H₂* dissociation to 2 H* on C₂H₅/Ru(0001) at a coverage of 5.9 C₂H₅/nm², slab area 1.02 × 10⁻¹⁴ cm² per cell
functional: harmonic transition-state theory on optB88-vdW//rev-vdW-DF2
remark: the same calculation in rev-vdW-DF2 missed its lab check on clean surfaces' barriers; a stray imaginary mode, so a lower structure may lie near; an adsorbed state may be short-lived; getting through the layer probably has a higher barrier; no saddle, as the path falls straight to the products
log10 of the forward rate coefficient in s⁻¹ at 200 °C: 10.6
log10 of the forward rate coefficient in s⁻¹ at 300 °C: 10.6
log10 of the forward rate coefficient in s⁻¹ at 400 °C: 10.6

decomposition of surface-bound BHF₂ to surface-bound BF₂ and hydrogen adatom on Mo(110)
functional: harmonic transition-state theory on rev-vdW-DF2
remark: this method missed its lab check on barriers
log10 of the forward rate coefficient in s⁻¹ at 200 °C: 12.3
log10 of the forward rate coefficient in s⁻¹ at 300 °C: 12.6
log10 of the forward rate coefficient in s⁻¹ at 400 °C: 12.8
log₁₀(k_−1/s⁻¹), reverse step, per site with θ = 1 for each reacting adsorbate, T = 300 °C: 11.2
log10 of the fraction of gas-phase collisions with the surface that lead to reaction at 300 °C: 0.0